[Sb(C2O4)(OH)(H2O)] in aqueous solution, seesaw, singlet, ligand bound by 2 carboxyl O; ligand, in any protonation state: oxalate
functional: ωB97M-V/SMD//B3LYP-D4 with 12 explicit outer waters
total charge on the outer waters from IAO population analysis: 0.02 e

[Hf(NO3)(OH)(H2O)5]²⁺(aq), dodecahedral, singlet, ligand bound by 2 O; ligand, in any protonation state: nitrate
functional: ωB97M-V/SMD//B3LYP-D4 with 12 explicit outer waters
total charge on the outer waters from IAO population analysis: 0.73 e

[Ga(C2H3N3)(H2O)5]3+ in water, octahedral, singlet, ligand bound by 1 ring N, protonated at ring N; ligand, in any protonation state: 1,2,3-triazole
functional: ωB97M-V/SMD//B3LYP-D4 with 12 explicit outer waters
total charge on the outer waters from IAO population analysis: 0.89 e

aqueous [Si(C6H5O3)(OH)4]⁻, trigonal bipyramidal, singlet, ligand bound by 1 phenolic O; ligand, in any protonation state: maltolate
functional: ωB97M-V/SMD//B3LYP-D4 with 12 explicit outer waters
total charge on the outer waters from IAO population analysis: -0.40 e

[TaOCl(OH)3(H2O)]⁻(aq), octahedral, S = 0
functional: ωB97M-V/SMD//B3LYP-D4 with 12 explicit outer waters
total charge on the outer waters from IAO population analysis: -0.16 e

[TaOF3(OH)2]²⁻ dissolved in water, octahedral, S = 0
functional: ωB97M-V/SMD//B3LYP-D4 with 12 explicit outer waters
total charge on the outer waters from IAO population analysis: -0.42 e

[Ti(C5H7NO4)(OH)2(H2O)] in aqueous solution, octahedral, singlet, ligand bound by 1 amine N and 2 carboxyl O; ligand, in any protonation state: L-glutamate
functional: ωB97M-V/SMD//B3LYP-D4 with 12 explicit outer waters
total charge on the outer waters from IAO population analysis: 0.05 e

aqueous [Hf(HPO4)(OH)3(H2O)2]⁻, octahedral, singlet, ligand bound by 1 phosphoryl O, protonated at phosphoryl O; ligand, in any protonation state: phosphate
functional: ωB97M-V/SMD//B3LYP-D4 with 12 explicit outer waters
total charge on the outer waters from IAO population analysis: -0.27 e

aqueous [Y(NH3)(OH)(H2O)6]²⁺, dodecahedral, singlet
functional: ωB97M-V/SMD//B3LYP-D4 with 12 explicit outer waters
total charge on the outer waters from IAO population analysis: 0.38 e

[Al(C2O4)(OH)(H2O)3] in aqueous solution, octahedral, singlet, ligand bound by 2 carboxyl O; ligand, in any protonation state: oxalate
functional: ωB97M-V/SMD//B3LYP-D4 with 12 explicit outer waters
total charge on the outer waters from IAO population analysis: 0.09 e

[Al(C2H5O7P2)(H2O)4] in aqueous solution, octahedral, singlet, ligand bound by 2 phosphoryl O, protonated at alcohol O and phosphoryl O; ligand, in any protonation state: 1-hydroxyethane-1,1-diphosphonate
functional: ωB97M-V/SMD//B3LYP-D4 with 12 explicit outer waters
total charge on the outer waters from IAO population analysis: 0.29 e

aqueous [Cd(C3H4N2)(H2O)5]²⁺, octahedral, singlet, ligand bound by 1 ring N, protonated at ring N; ligand, in any protonation state: imidazole
functional: ωB97M-V/SMD//B3LYP-D4 with 12 explicit outer waters
total charge on the outer waters from IAO population analysis: 0.52 e